DFT results

PBE predicts that trigonal CCr2NW4 in P-3m1 (remark: doubtful) has a D(E) averaged from about 0.2 eV below to about 0.2 eV above E_F of 0.696 states/eV per atom. PBEsol gives rock-salt lanthanum arsenide in Fm-3m (+0.5% uniaxial deformation along [111]) a total energy per atom referenced to zero strain of 0.161 meV atom⁻¹ and a uniaxial stress (+ tensile, − compressive) of 0.381 GPa. BLYP gives tetragonal Au2LiRb in P4/mmm (external pressure of 8 GPa) a computed bandgap energy of 0.00 eV. PBE predicts that orthorhombic O4TiW in Cmmm (uniaxial strain ∥ [001]: +3%, transverse dimensions constant) has a D(E) averaged from about 0.2 eV below to about 0.2 eV above E_F of 0.705 states/eV per atom, a total energy per atom referenced to zero strain of 11.81 meV atom⁻¹ and a uniaxial stress (+ tensile, − compressive) of 9.853 GPa. PET-OMat-S (machine-learned potential) predicts that tetragonal HfN7Ti6 in I4/mmm (-2% (001) biaxial strain) has a volume per atom of 9.7 Å³/atom. MACE-MPA-0 (machine-learned potential) gives orthorhombic Au2S4SnTl2 in Ibam a volume per atom of 27.9 Å³/atom. SCAN predicts that TaTi3Si2Ge2 in Pmmm has a D(E) averaged from about 0.2 eV below to about 0.2 eV above E_F of 0.542 states/eV per atom. r2SCAN gives cubic Si3V in Pm-3n a D(E) averaged from about 0.2 eV below to about 0.2 eV above E_F of 0.441 states/eV per atom and a largest local spin magnetic moment μ_spin of 1.298 μB. PBE+D3(BJ) gives ZnSiN2 in P-6m2 (at 1.5 GPa) a D(E) averaged from about 0.2 eV below to about 0.2 eV above E_F of 0.268 states/eV per atom and an average Fermi velocity of 5.062 10⁵ m/s. HSEsol gives monoclinic Ba4FeNiO8 in Pc a largest local spin magnetic moment μ_spin of 2.934 μB. optB86b-vdW predicts that tetragonal FH2In in P4/mmm (uniaxial strain ∥ [001]: +1.5%, transverse dimensions constant) has a D(E) averaged from about 0.2 eV below to about 0.2 eV above E_F of 0.068 states/eV per atom. PBEsol predicts that InAlN2 in P3m1 (-1% uniaxial strain along [0001]) has a total energy per atom referenced to zero strain of 1.167 meV atom⁻¹ and a uniaxial stress (+ tensile, − compressive) of -2.786 GPa. PET-OMat-S (machine-learned potential) gives tetragonal AsGa2Sb in P-4m2 a volume per atom of 26.8 Å³/atom. PBE predicts that monoclinic MgMnO2 in Cm (cell parameters taken from MgCoO2) has a largest local spin magnetic moment μ_spin of 4.162 μB. SevenNet-l3i5 (machine-learned potential) gives rhombohedral CSiTaW in R3m a volume per atom of 13.5 Å³/atom. PBE gives an atomically thin sheet of Re3S4Se4W a computed bandgap energy of 0.00 eV. r2SCAN+rVV10 gives monoclinic Ga3InO6 in Cm (remark: doubtful: it includes the strain energy of another functional's geometry) an enthalpy of formation of -2.01 eV per atom. PBEsol gives cubic SiSn in Fm-3m (remark: doubtful) a relative total energy (P-3m1 phase taken as zero) of 45.20 meV atom⁻¹. PBE gives trigonal HgSe2Zn in P3m1 a softest optical mode frequency at q = 0 (negative if unstable) of 32.08 cm-1. LDA gives orthorhombic MoTa in Cmmm (+2.25% (100) biaxial strain) a D(E) averaged from about 0.2 eV below to about 0.2 eV above E_F of 0.750 states/eV per atom and an average Fermi velocity of 6.363 10⁵ m/s. HSE06 gives tetragonal GaN8Sc5Y2 in P4/mmm (-2% (001) biaxial strain) a computed bandgap energy of 1.09 eV. rev-vdW-DF2 gives CuN2 in Cmcm (at 20 GPa) a volume per atom of 8.2 Å³/atom. PBE predicts that an atomically thin sheet of Cl6CrRu has an electron work function of 5.81 eV. PBEsol+SOC gives an atomically thin sheet of SbScTe3 (remark: doubtful) an EA of 3.81 eV.